Simulation summary

1. zircon-type hafnium orthosilicate, complex of hydrogen in an interstitial position and a vacancy on the hafnium sublattice (H_i–V_Hf), charge -3: r2SCAN meta-GGA (remark: such values missed their lab check) initial-state O 1s core-level shift ΔE_B with respect to the perfect crystal for the atom at 1.5 Å from the defect centre 0.27 eV, initial-state O 1s core-level shift ΔE_B with respect to the perfect crystal for the atom at 2.2 Å from the defect centre -2.08 eV, initial-state O 1s core-level shift ΔE_B with respect to the perfect crystal for the atom at 2.3 Å from the defect centre -1.77 eV, initial-state O 1s ΔBE referenced to the defect-free host (1 atom, distance to defect center 2.4 Å, algebraic minimum over 2 nonequivalent sites at that distance) -2.15 eV, initial-state O 1s core-level binding energy shift relative to the pristine crystal for an atom 2.4 Å from the defect center (higher value of 2 inequivalent site types at that distance) -1.86 eV, initial-state O 1s core-level shift ΔE_B with respect to the perfect crystal for the atom at 2.5 Å from the defect centre -1.76 eV
2. a-In–Ga–Zn–O with cation ratio In:Ga:Zn = 1:1:2, Zn atom (bonded to 5 O at 2.01 to 2.17 Å), defect-free, quenched sample 1: r2SCAN with semicore states (remark: such values missed their lab check; a learned potential made the glass; the sign means little, as η is near 1) C_Q(⁶⁷Zn) -17.8 MHz
3. rutile SnO2 [P42/mnm], N on O's site next to a vacancy of O, in its lowest form at each charge: r2SCAN meta-GGA (remark: not checked against measurements) algebraically smallest eigenvalue of P_ij, the elastic dipole tensor, in the +1 charge state with E_F at the valence-band edge (positive if the crystal expands) -1.8 eV, P_2 (principal elastic dipole components ordered P_1 ≤ P_2 ≤ P_3, positive = expansive), q = +1, E_F = E_VBM 6.7 eV, largest principal value of the elastic dipole tensor in charge state +1 with the Fermi level at the VBM (positive for lattice expansion) 8.2 eV
4. Sc:ZrO2 in the antipolar Pbca phase, 6.25 cation% Sc, with compensating V_O on 1.56% of O sites, clamped to the polar phase's (111) plane at 0% biaxial strain, in its own lowest orientation, one quasi-random Zr30Sc2O63 cell: HSE06 on r2SCAN+rVV10 geometries (remark: not checked against measurements) relative energy with respect to the ferroelectric Pca2_1 film -4.0 meV per formula unit
5. near-interfacial V_O in an amorphous Al2O3/InGaZnO4 bilayer, both layers amorphous, 5.1 Å into the amorphous InGaZnO4 from interface 2, at a site bonded to 2 In + 2 Zn, Fermi level at the VBM of amorphous InGaZnO4, against O2 molecules: r2SCAN meta-GGA (remark: one site in one model; includes a wider rearrangement of the stack; not converged with the cell's size; a lower structure may be missing; not checked against measurements) formation energy, charge state +2 -0.16 eV
6. c-elemental silicon, complex of the silicon self-interstitial and tin on a lattice site (Si_i–Sn_Si), charge +1, spin 1/2, about Cs symmetry, nucleus: Sn with 5 Si at 2.52 to 2.68 Å, part of the defect, 2.68 Å from the atom with the most spin: r2SCAN on HSE06 geometries (remark: this charge is never the stable one; rough, as it's sensitive to the k-mesh; the isotropic part lacks core polarization) isotropic component of the tin-119 hyperfine tensor -14.8 MHz, anisotropic ¹¹⁹Sn hyperfine coupling constant b (A∥ = a + 2b) -4.28 MHz
7. a-In2O3, mean spectrum of 8 random O atoms, defect-free, quenched sample 2, 1 eV broadening, energy scale calibrated to ZnO's measured peak: LAK with a full core hole on r2SCAN geometries (remark: not checked against measurements; a learned potential made the glass) O K-edge absorption intensity at the top of peak 1 of 2 (as a cross section) 0.88 Mb, O K-edge XAS intensity at the top of peak 2 of 2 (as a cross section) 0.75 Mb
8. 3C-SiC [F-43m], Co on Si's site, charge +1, no free-carrier scattering, 1e20 defects/cm³: r2SCAN + T-matrix and Boltzmann transport (remark: this method missed its lab check on dopants that give free carriers) mode-averaged phonon scattering rate at 2 THz due solely to defect-induced mass disorder 0.087 ns⁻¹, mode-averaged phonon scattering rate at 3 THz due solely to defect-induced mass disorder 0.53 ns⁻¹, mode-averaged phonon scattering rate at 4 THz due solely to defect-induced mass disorder 2.2 ns⁻¹, mode-averaged phonon scattering rate at 6 THz due solely to defect-induced mass disorder 30 ns⁻¹, mode-averaged phonon scattering rate at 8 THz due solely to defect-induced mass disorder 110 ns⁻¹, mode-averaged phonon scattering rate at 12 THz due solely to defect-induced mass disorder 43 ns⁻¹
9. first transition state in the aqueous cleavage of the Ti-O bond of Ti(OH)3-OSi(OH)3 (a cluster model of a silicate of Ti) by H3PO4, 3 further explicit waters, etchant at 1 mol/L, a path on which the metal first binds the new group; at this point: Ti-O forms: ωB97M-V/SMD//B3LYP-D4 Ti-O WBO (bond to leaving group) 0.94, charge of the central Ti in Knizia's intrinsic atomic orbital scheme 1.54 e, IAO charge q(O) of the leaving atom -0.89 e, Wiberg bond index (WBI) for the incipient Ti–O bond 0.07
10. a-In–Ga–Zn–O with cation ratio In:Ga:Zn = 4:2:3, H atom (neighbours Zn at 1.69 Å (which has 4 O), In at 1.95 Å (5 O); nearest O at 2.53 and 2.54 Å) at interstitial H (charge -1; as H on metal; nearest metals Zn at 1.7 Å, In at 2.0 Å, Ga at 2.5 Å, Zn at 3.0 Å and In at 3.1 Å): HSE06 on r2SCAN geometries (remark: such values missed their lab check, which had only other elements; a learned potential made the glass; usually not the lowest form at this charge; includes a lasting rearrangement of the glass) C_Q(²H) 0.069 MHz, η_Q 0.10
11. Hf0.5Zr0.5O2, tetragonal, S.G. P42/nmc, clamped to the polar phase's (111) plane at -2% biaxial strain, in its own lowest orientation, one quasi-random Hf16Zr16O64 cell: HSE06 on r2SCAN+rVV10 geometries (remark: not checked against measurements; the tetragonal cell is distorted, and is tetragonal only on average) calculated E_g 5.50 eV
12. wurtzite aluminium nitride [P63mc, no. 186], germanium incorporated on the nitrogen sublattice (Ge_N), charge +2, spin 3/2, about C3v symmetry, nucleus: Al with 4 N at 1.85 to 1.94 Å and 1 Al at 2.61 Å, 4.63 Å from the atom with the most spin, mean of 3 alike: HSE06 hybrid DFT (remark: the sign means little, as η is near 1) ²⁷Al C_Q -7.88 MHz, quadrupolar asymmetry parameter η_Q 0.93
13. zinc-blende InP [F-43m], Sb on In's site, charge +2, no free-carrier scattering, 1e20 defects/cm³: HSE06 (partly with r2SCAN force constants) + T-matrix and Boltzmann transport (remark: the same calculation in r2SCAN missed its lab check on dopants that give free carriers; the defect's scattering is probably a little low) lattice contribution to the thermal conductivity at 200 K 65.7 W m⁻¹ K⁻¹, lattice contribution to the thermal conductivity at 400 K 33.5 W m⁻¹ K⁻¹, lattice contribution to the thermal conductivity at 600 K 21.8 W m⁻¹ K⁻¹
14. SiHCl2(ads) on C54-TiSi2(111) (Si-term., 8.8 Br/nm² preadsorbed), 1.36 nm² cell: rev-vdW-DF2 (remark: this method missed its lab check on clean surfaces; the surface itself rearranges; the layer rearranges into a higher form than its reference, and a lower one may exist; an adsorbed state may be short-lived; the layer has a lower arrangement that the search missed; the search may have missed a lower arrangement of the layer; may include a further rebuilding of the surface; the layer is metastable) formation energy (gas-phase references: HCl, SiH4, H2) -1.16 eV, coverage-induced change in adsorption energy from the clean surface (positive if weaker) 1.14 eV
15. Σ39 (752)[-111] symmetric tilt grain boundary in fcc Ir: RPBE (remark: the same calculation in r2SCAN missed its lab check) E_GB 1.670 J/m2
16. gaseous RhH(PF3), name: hydrido(trifluorophosphine)rhodium: binary-encounter-Bethe (BEB) theory on Hartree-Fock orbitals with an ωB97M-V threshold (remark: not checked against measurements; Hartree-Fock's electronic state may differ from DFT's) peak value of the total electron ionisation cross-section Q_ion 11.4 Å², electron energy at the peak of the ionisation cross section 94 eV
17. a-In–Ga–Zn–O with cation ratio In:Ga:Zn = 2:1:2, O atom (bonded to 3 In and 1 Zn; 2.94 Å from the defect) at interstitial H (charge -1; as a hydroxyl; nearest metals In at 2.6 Å, Zn at 2.7 Å, In at 2.7 Å, In at 2.7 Å and In at 2.8 Å): LAK on r2SCAN geometries (remark: such values missed their lab check; a learned potential made the glass; it may ionize in a larger cell; metals trap two of the electrons, and in HSE06 such forms are almost never as stable as charge +1; includes a lasting rearrangement of the glass) ¹⁷O quadrupolar coupling constant C_Q 1.88 MHz
18. wurtzite AlN with Ga on 8.33% of the cation sites and Lu on 8.33% of the cation sites, stress-free, one quasi-random Al40Ga4Lu4N48 cell: r2SCAN+rVV10 v_L along c at constant D 9.19 km s⁻¹
19. manganese on the Ru sublattice at the Σ3 (111)[1-10] symmetric tilt grain boundary in RuAl with the CsCl structure, 1.62 solute atoms per nm²: RPBE (remark: not checked against measurements) segregation energy at the most favourable site relative to the corresponding bulk RuAl site, negative if bound -0.17 eV
20. SbI3(s), molecular crystal, space group R-3, 2 formula units per primitive cell: r2SCAN-D4//rev-vdW-DF2 (remark: the same calculation in rev-vdW-DF2 missed its lab check on differences between like compounds; the crystal's bond lengths may be wrong, to judge by measurements; the molecule's bonding changes as it leaves the crystal) static-lattice sublimation energy 95.7 kJ/mol, enthalpy of sublimation at 298 K 90.9 kJ/mol, DFT-D4 dispersion term in the electronic sublimation energy 41.4 kJ/mol
21. gas-phase reaction Hf(CH3O)(MeCp)2(CH3) → Hf(cyclo[C(CH2)CHCHCHCH])(MeCp)(CH3) + CH3OH: rev-vdW-DF2//PBE0-D3(BJ) (remark: not checked against measurements) ΔH_298K of reaction 225.1 kJ/mol
22. reaction Si(CH3)3(N(C(CH3)(NCH3))(CH3))* → Si(CH3)2(N(C(CH3)(NCH3))(CH3))* + CH3* on Ru(0001): optB88-vdW//rev-vdW-DF2 (remark: the same calculation in rev-vdW-DF2 missed its lab check) reaction barrier measured from the adsorbed reactant 0.68 eV, E_TS relative to the gas-phase reactant -1.37 eV
23. gaseous GaMe2(acac), name: (acetylacetonato)dimethylgallium: ωB97M-V//ωB97X-D3(BJ) C 2p component of the MO hosting the attached electron after geometry relaxation of the anion 64 %, O 2p component of the MO hosting the attached electron after geometry relaxation of the anion 22 %, H 1s component of the MO hosting the attached electron after geometry relaxation of the anion 9 %, fraction of the excess-electron orbital not spanned by the occupied free-atom shells at the anion equilibrium geometry 5 %, r.m.s. radius of the attached electron's orbital in the geometry-optimised anion 2.1 Å
24. pair of neutral C and Na atoms in vacuum, lowest electronic state found, relative to the separate atoms: scalar-relativistic ωB97M-V (remark: not checked against measurements) energy relative to the separated atoms at R = 0.7 Å 66.22 eV, energy relative to the separated atoms at R = 0.8 Å 41.38 eV, energy relative to the separated atoms at R = 0.9 Å 27.10 eV, energy relative to the separated atoms at R = 1 Å 18.55 eV, energy relative to the separated atoms at R = 1.1 Å 13.02 eV, energy relative to the separated atoms at R = 1.2 Å 9.161 eV